| Formula | Case | Method | Remark | Result |
|---|---|---|---|---|
| amorphous In-Ga-Zn-O (In:Ga:Zn = 1:3:2) | O atom (bonded to 2 Ga and 1 Zn; 3.58 Å from the defect) at interstitial H (charge +1; as a hydroxyl; nearest metals Ga at 2.4 Å, Ga at 2.5 Å, Ga at 2.5 Å, Ga at 2.7 Å and In at 3.2 Å) | r²SCAN | such values missed their lab check; a learned potential made the glass | quadrupole coupling C_Q of ¹⁷O 5.38 MHz; field-gradient asymmetry η 0.18 |
| a-InGaZnO4 (low density, 5.24 g/cc) | O atom (bonded to 4 In; to 3 In without the defect; 3.48 Å from the defect) at an O vacancy (charge 0; the missing O was bonded to 2 In and 1 Ga; nearest metals In at 1.7 Å, In at 1.8 Å, Ga at 2.2 Å, Ga at 2.9 Å and In at 3.4 Å) | HSE06 on r2SCAN geometries | such values missed their lab check; a learned potential made the glass | quadrupole coupling C_Q of ¹⁷O 2.43 MHz |
| amorphous In-Ga-Zn oxide (In:Ga:Zn = 2:2:1) | O atom (bonded to 4 In; 3.95 Å from the defect) at interstitial H (charge +1; as a hydroxyl; nearest metals Zn at 2.4 Å, In at 2.4 Å, Zn at 2.6 Å, Ga at 2.7 Å and Zn at 2.9 Å) | LAK on r2SCAN geometries | such values missed their lab check; a learned potential made the glass | quadrupole coupling C_Q of ¹⁷O 1.60 MHz |
| amorphous In-Ga-Zn-O (In:Ga:Zn = 3:2:1) | O atom (bonded to 2 In, 1 Ga and 1 Zn; 2.59 Å from the defect) at an O vacancy holding one H (charge -1; as H on metal; the missing O was bonded to 2 In and 1 Zn; nearest metals In at 2.0 Å, Zn at 2.3 Å, In at 2.5 Å, Ga at 2.8 Å and Ga at 3.4 Å) | LAK on r2SCAN geometries | such values missed their lab check; a learned potential made the glass; it may ionize in a larger cell; metals trap two of the electrons, and in HSE06 such forms are almost never as stable as charge +1 | quadrupole coupling C_Q of ¹⁷O -3.30 MHz |